Calculated properties

formula	case	method	remark	result
SF6 adsorbed on bare W(110)	coverage 0.88 per nm², intact	r²SCAN+rVV10	this method missed its lab check; at best metastable, as a reacted form is lower in r2SCAN+rVV10	energy of adsorption, negative when adsorption is favorable -0.28 eV
H2O + clean bixbyite Y2O3(111) system	coverage 0.52 per nm², intact	HSE06-D3//r²SCAN+rVV10	at best metastable, as a reacted form is lower in r2SCAN+rVV10	energy of adsorption, negative when adsorption is favorable -0.99 eV
InMe3 adsorbed on α-cristobalite SiO2(101) with 4.9 Si-CH3 per nm²	coverage 0.61 per nm², intact	r²SCAN+rVV10	not checked against measurements	energy of adsorption, negative when adsorption is favorable -0.50 eV
C2H6 adsorption complex on OH-covered amorphous HfO2, with 6.7 OH groups/nm²	coverage 0.84 per nm², intact	ωB97M-V//r²SCAN+rVV10	not checked against measurements; one small patch, and a learned potential made the glass	energy of adsorption, negative when adsorption is favorable -0.50 eV
Co(CO)3(NO) adsorbed on Si(100)-(2×1) with one OH and one H per dimer, all OH on the same side of the row	coverage 0.85 per nm², intact	r²SCAN+rVV10	not checked against measurements; at best metastable, as a reacted form is lower in r2SCAN+rVV10	energy of adsorption, negative when adsorption is favorable -0.40 eV
SiF2 adsorption complex on OH-covered amorphous Al2O3, with 7.2 OH groups/nm²	coverage 0.90 per nm², intact	HSE06-D3//r²SCAN+rVV10	not checked against measurements; one small patch, and a learned potential made the glass; the surface is metastable, as it has a lower form; a bond of the surface opens	energy of adsorption, negative when adsorption is favorable -1.80 eV
SiHMe3 adsorbed on 4H-SiC(0001), with one OH on each top Si atom	coverage 1.02 per nm², intact	r²SCAN+rVV10	not checked against measurements; an idealized termination	energy of adsorption, negative when adsorption is favorable -0.34 eV
CH3C(CH2)OH/Co(0001) adsorption system	-	RPBE//rev-vdW-DF2	the same calculation in rev-vdW-DF2 missed its lab check	Ead (negative = bound) 0.15 eV; E_form (ref. CH4(g), H2O(g), H2(g)) 3.86 eV
MgCp2 adsorbed on Ir(111), with a quarter layer of O in fcc hollows (2×2)	coverage 0.98 per nm², intact	rev-vdW-DF2	not checked against measurements; partly dissociated, with a bond stretched by over 18%	energy of adsorption, negative when adsorption is favorable -2.03 eV
In(NMe2)3 adsorbed on bare β-Ga2O3(010)	coverage 0.73 per nm², intact	ωB97M-V//r²SCAN+rVV10	not checked against measurements; counts from the monomer, though the vapour can be largely dimers; the surface is metastable, as it has a lower form	energy of adsorption, negative when adsorption is favorable -6.03 eV
ZrCp(NMe2)3 adsorbed on bare amorphous InGaZnO4	coverage 0.86 per nm², intact	r²SCAN+rVV10	not checked against measurements; one small patch, and a learned potential made the glass; at best metastable, as a reacted form is lower in r2SCAN+rVV10	energy of adsorption, negative when adsorption is favorable -3.71 eV
atomic N adsorbed on hydroxylated wurtzite ZnO(0001), with 5.6 bridging OH per nm²	coverage 0.92 per nm²	ωB97M-V//r²SCAN+rVV10	not checked against measurements; the slab has an unscreened polarization field; a bond of the surface opens	energy of adsorption, negative when adsorption is favorable -1.58 eV; E_ads (vs. ½ N2) 3.43 eV
enolic acetylacetone (acacH) on clean Cu(100)	coverage 0.99 per nm², intact	r²SCAN+rVV10	this method missed its lab check	energy of adsorption, negative when adsorption is favorable -0.95 eV
ZnEt2 adsorbed on bare β-Si3N4(0001)	coverage 0.67 per nm², intact	HSE06-D3//r²SCAN+rVV10	not checked against measurements; the surface is metastable, as it has a lower form; at best metastable, as a reacted form is lower in r2SCAN+rVV10	energy of adsorption, negative when adsorption is favorable -0.75 eV
SiH2I2 adsorption complex on an isolated two-dimensional MoS2 single layer	coverage 0.72 per nm², intact	ωB97M-V//r²SCAN+rVV10	not checked against measurements	energy of adsorption, negative when adsorption is favorable -0.55 eV
SiH4 adsorbed on the Mo(110) surface precovered with 8.9 × 10^14 Cl atoms/cm²	1.12 nm² cell	RPBE//rev-vdW-DF2	the same calculation in rev-vdW-DF2 missed its lab check on clean surfaces; an adsorbed state may be short-lived; it may split as it lands	Ead (negative = bound) 0.11 eV